gaseous Si(CH2Ph)F3, name: (benzyl)trifluorosilane; ωB97X-D3(BJ); Hirshfeld charge on the Si atom: 0.58 e; Hirshfeld charge on the benzyl ligand: -0.01 e; Hirshfeld charge on each F atom: -0.19 e
gaseous Si(NCO)⁻, triplet, anion of: (isocyanato)silicon; ωB97X-D3(BJ); Hirshfeld charge on the Si atom: -0.50 e; Hirshfeld charge on the isocyanato ligand: -0.50 e; Hirshfeld spin population on the Si atom: 1.74; Hirshfeld spin population on the isocyanato ligand: 0.26
gaseous SiFCl, name: chlorofluorosilylene; ωB97X-D3(BJ); Hirshfeld charge on the Si atom: 0.34 e; Hirshfeld charge on the F atom: -0.20 e; Hirshfeld charge on the Cl atom: -0.14 e
gaseous SiH3(tBu), name: (tert-butyl)silane; ωB97X-D3(BJ); Hirshfeld charge on the Si atom: 0.29 e; Hirshfeld charge on each lone H on the central Si: -0.08 e; Hirshfeld charge on the tert-butyl ligand: -0.04 e
gaseous SiFBrI⁻, singlet, anion of: bromofluoroiodosilyl radical; ωB97X-D3(BJ); Hirshfeld charge on the Si atom: -0.01 e; Hirshfeld charge on the F atom: -0.27 e; Hirshfeld charge on the Br atom: -0.34 e; Hirshfeld charge on the I atom: -0.39 e
gaseous SiH2(NEtMe)⁺, singlet, cation of: (ethylmethylamido)dihydridosilicon; ωB97X-D3(BJ); Hirshfeld charge on the Si atom: 0.67 e; Hirshfeld charge on each lone H on the central Si: 0.01 e; Hirshfeld charge on the ethylmethylamido ligand: 0.32 e
gaseous SiF3(OEt)⁺, doublet, cation of: ethoxytrifluorosilane; ωB97X-D3(BJ); Hirshfeld charge on the Si atom: 0.77 e; Hirshfeld charge on each F atom: -0.13 e; Hirshfeld charge on the ethoxo ligand: 0.61 e; Hirshfeld spin population on the Si atom: 0.02; Hirshfeld spin population on each F atom: 0.01; Hirshfeld spin population on the ethoxo ligand: 0.96
gaseous Si(iPr)F3⁻, doublet, anion of: trifluoro(isopropyl)silane; ωB97X-D3(BJ) (remark: the ion is at best metastable); Hirshfeld charge on the Si atom: 0.18 e; Hirshfeld charge on the isopropyl ligand: -0.29 e; least positive Hirshfeld charge on one F atom: -0.30 e; most positive Hirshfeld charge on one F atom: -0.28 e; Hirshfeld spin population on the Si atom: 0.68; Hirshfeld spin population on the isopropyl ligand: 0.09
gaseous SiOCl(OH)⁻, doublet, anion of: chloro(hydroxo)oxosilicon; ωB97X-D3(BJ); Hirshfeld charge on the Si atom: 0.15 e; Hirshfeld charge on the lone O on the central Si: -0.60 e; Hirshfeld charge on the Cl atom: -0.31 e; Hirshfeld charge on the hydroxo ligand: -0.23 e; Hirshfeld spin population on the Si atom: 0.66; Hirshfeld spin population on the lone O on the central Si: 0.14
gaseous SiH2(AsH3), name: (arsine)dihydridosilicon; ωB97X-D3(BJ); Hirshfeld charge on the Si atom: -0.08 e; Hirshfeld charge on each lone H on the central Si: -0.10 e; Hirshfeld charge on the arsine ligand: 0.29 e
gaseous Si(vinyl)F3⁻, doublet, anion of: trifluoro(vinyl)silane; ωB97X-D3(BJ) (remark: the ion is at best metastable); Hirshfeld charge on the Si atom: 0.42 e; Hirshfeld charge on the vinyl ligand: -0.67 e; Hirshfeld charge on each F atom: -0.25 e; Hirshfeld spin population on the Si atom: 0.15; Hirshfeld spin population on the vinyl ligand: 0.81; Hirshfeld spin population on each F atom: 0.01
gaseous SiCl2(NMe2)2⁺, doublet, cation of: dichlorobis(dimethylamino)silane; ωB97X-D3(BJ); Hirshfeld charge on the Si atom: 0.45 e; Hirshfeld charge on each Cl atom: -0.01 e; Hirshfeld charge on each dimethylamido ligand: 0.29 e; Hirshfeld spin population on the Si atom: 0.01; Hirshfeld spin population on each Cl atom: 0.00; Hirshfeld spin population on each dimethylamido ligand: 0.50
gaseous Si(vinyl)F2⁻, singlet, anion of: difluoro(vinyl)silicon; ωB97X-D3(BJ); Hirshfeld charge on the Si atom: -0.06 e; Hirshfeld charge on the vinyl ligand: -0.33 e; Hirshfeld charge on each F atom: -0.30 e
gaseous SiFBr2I⁺, doublet, cation of: dibromofluoroiodosilane; ωB97X-D3(BJ); Hirshfeld charge on the Si atom: 0.41 e; Hirshfeld charge on the F atom: -0.13 e; least positive Hirshfeld charge on one Br atom: 0.11 e; most positive Hirshfeld charge on one Br atom: 0.17 e; Hirshfeld charge on the I atom: 0.45 e; Hirshfeld spin population on the Si atom: 0.01
gaseous SiH2Cl⁻, singlet, anion of: chlorosilyl radical; ωB97X-D3(BJ); Hirshfeld charge on the Si atom: -0.29 e; Hirshfeld charge on each H atom: -0.16 e; Hirshfeld charge on the Cl atom: -0.39 e
gaseous SiHF3, name: trifluorosilane; ωB97X-D3(BJ); Hirshfeld charge on the Si atom: 0.60 e; Hirshfeld charge on the H atom: -0.05 e; Hirshfeld charge on each F atom: -0.18 e
gaseous SiH(NHtBu)2⁺, singlet, cation of: bis(tert-butylamido)hydridosilicon; ωB97X-D3(BJ); Hirshfeld charge on the Si atom: 0.63 e; Hirshfeld charge on the lone H on the central Si: -0.01 e; Hirshfeld charge on each tert-butylamido ligand: 0.20 e
gaseous SiHI2, name: diiodosilyl radical; ωB97X-D3(BJ); Hirshfeld charge on the Si atom: 0.17 e; Hirshfeld charge on the H atom: -0.05 e; Hirshfeld charge on each I atom: -0.06 e; Hirshfeld spin population on the Si atom: 0.65; Hirshfeld spin population on the H atom: 0.06; Hirshfeld spin population on each I atom: 0.14
gaseous Si(NMe2)3(OiPr)⁺, doublet, cation of: tris(dimethylamino)(isopropoxy)silane; ωB97X-D3(BJ); Hirshfeld charge on the Si atom: 0.52 e; least positive Hirshfeld charge on one dimethylamido ligand: 0.02 e; most positive Hirshfeld charge on one dimethylamido ligand: 0.31 e; Hirshfeld charge on the isopropoxo ligand: -0.03 e; Hirshfeld spin population on the Si atom: 0.01; lowest Hirshfeld spin population on one dimethylamido ligand: 0.00
gaseous SiCl2Br2⁺, doublet, cation of: dibromodichlorosilane; ωB97X-D3(BJ); Hirshfeld charge on the Si atom: 0.38 e; Hirshfeld charge on each Cl atom: 0.05 e; Hirshfeld charge on each Br atom: 0.26 e; Hirshfeld spin population on the Si atom: 0.01; Hirshfeld spin population on each Cl atom: 0.00; Hirshfeld spin population on each Br atom: 0.50
gaseous SiBr(NMe2)2⁻, singlet, anion of: bromobis(dimethylamido)silicon; ωB97X-D3(BJ); Hirshfeld charge on the Si atom: 0.04 e; Hirshfeld charge on the Br atom: -0.45 e; Hirshfeld charge on each dimethylamido ligand: -0.30 e
gaseous SiMe2Cl2⁺, doublet, cation of: dichlorodimethylsilane; ωB97X-D3(BJ); Hirshfeld charge on the Si atom: 0.48 e; least positive Hirshfeld charge on one methyl ligand: 0.11 e; most positive Hirshfeld charge on one methyl ligand: 0.32 e; Hirshfeld charge on each Cl atom: 0.05 e; Hirshfeld spin population on the Si atom: 0.15; lowest Hirshfeld spin population on one methyl ligand: 0.08
gaseous SiCl2(NMe3), name: dichloro(trimethylamine)silicon; ωB97X-D3(BJ); Hirshfeld charge on the Si atom: 0.09 e; Hirshfeld charge on each Cl atom: -0.21 e; Hirshfeld charge on the trimethylamine ligand: 0.32 e
gaseous SiMe(NHMe)⁺, doublet, cation of: methyl(methylamido)silicon; ωB97X-D3(BJ); Hirshfeld charge on the Si atom: 0.67 e; Hirshfeld charge on the methyl ligand: 0.14 e; Hirshfeld charge on the methylamido ligand: 0.19 e; Hirshfeld spin population on the Si atom: 0.76; Hirshfeld spin population on the methyl ligand: 0.17; Hirshfeld spin population on the methylamido ligand: 0.07
gaseous SiMe3(NiPr2), name: (diisopropylamino)trimethylsilane; ωB97X-D3(BJ); Hirshfeld charge on the Si atom: 0.40 e; Hirshfeld charge on each methyl ligand: -0.10 e; Hirshfeld charge on the diisopropylamido ligand: -0.09 e